Calculated properties

| Crystal | Case | Theory | Remark | Result |
|---|---|---|---|---|
| scandium-doped wurtzite AlN (41.7% of cation sites) | (0001)-oriented film at -3% biaxial strain, single Al28Sc20N48 special quasirandom structure | r2SCAN+rVV10 | - | mass density ρ 3.483 g/cc; effective polar-mode frequency perpendicular to the c-axis 622 cm⁻¹; effective polar phonon frequency along the c axis 536 cm⁻¹ |
| β-Si3N4 | Au substituting for Si (Au_Si), charge -2, spin 1/2, about C1 symmetry, nucleus: N with 2 Si at 1.65 Å and 1 Au at 2.06 Å, 2.06 Å from the atom with the most spin | PBEsol on HSE06 geometries | - | isotropic hyperfine parameter A_iso of ¹⁴N 3.91 MHz; ¹⁴N anisotropic hyperfine constant b (A∥ = a + 2b) 3.83 MHz; e²Qq/h (¹⁴N) -1.07 MHz; Voronoi spin population of the atom 0.075 electrons |
| interstitial hydrogen in amorphous indium gallium zinc oxide (In:Ga:Zn = 1:1:4) | S2 (156-atom structural model) | HSE06 (relaxed in HSE06) | a learned potential made the glass; the activation energy is too high, to judge by measurements | activation energy for long-range migration out of the deepest trap site, charge +1 1.46 eV |
| surface decomposition of CH3CHCHC* to CH2CHCHC* + H* on the Al termination of Al3Ti(110) | - | rev-vdW-DF2 | this method missed its lab check | forward activation barrier from the adsorbed reactant 1.16 eV |